Simulation summary

Calculations on a sheet of Hf1 Te6 Ti2 [P3̄1m] (1 layer) with r²SCAN+SOC (remark: doubtful: it includes the strain energy of another functional's geometry) yield a ΔHf of -0.84 eV per atom.

Calculations on Mo1 N7 Ti4 Zr2 [C2/m] with AM05 (remark: doubtful: it includes the strain energy of another functional's geometry) yield a ΔHf of -1.79 eV per atom.

With DFT-LDA, we obtain for Cd1 O3 Sn1 Zn1 [P2₁/m] (remark: doubtful: it includes the strain energy of another functional's geometry) a ΔHf of -1.46 eV per atom.

Calculations on Ga3 In4 N7 [I4̄m2] with HSE06 hybrid DFT yield a ΔHf of -0.14 eV per atom.

With r2SCAN meta-GGA, we obtain for ordered Mg₁.₅Zn₁.₅La [R3m] a ΔHf of -0.28 eV per atom.

Calculations on Mo1 N6 Zr3 [Cmc2₁] with DFT (PBEsol) yield a ΔHf of -1.32 eV per atom.

Calculations on C1 N6 Ta5 W2 [P3m1] with vdW-DF3-opt2 (remark: doubtful: it includes the strain energy of another functional's geometry) yield a ΔHf of -0.93 eV per atom.

Calculations on Nb1 Sn1 Ta1 Te6 [Cm] with PET-OMAD-S (machine-learned potential) (remark: doubtful: it includes the strain energy of another functional's geometry) yield a ΔHf of -0.30 eV per atom.

With r2SCAN meta-GGA, we obtain for K6Na6BiSb3 [Cm] (remark: doubtful: it includes the strain energy of another functional's geometry) a ΔHf of -0.55 eV per atom.

Calculations on Ru3Cu2Al5 [P2/m] with r2SCAN meta-GGA yield a ΔHf of -0.64 eV per atom.

With rev-vdW-DF2, we obtain for H4Hg2N2BrCl [Pmm2] a ΔHf of -0.36 eV per atom.

With r2SCAN meta-GGA, we obtain for CuBSTe [I212121] a ΔHf of -0.11 eV per atom.

With optB88-vdW, we obtain for Al1 Si2 Zr2 [C2/c] (remark: doubtful: it includes the strain energy of another functional's geometry) a ΔHf of -0.68 eV per atom.

With r²SCAN+SOC, we obtain for Ag1 Sr2 Zn1 [P4/mmm] a ΔHf of -0.19 eV per atom.

Calculations on a sheet of Al1 Ga1 S1 Se1 [P3m1] (1 layer) with rVV10 yield a ΔHf of -0.72 eV per atom.

With DFT-LDA, we obtain for ZrTaAu8 [Cmmm] a ΔHf of -0.17 eV per atom.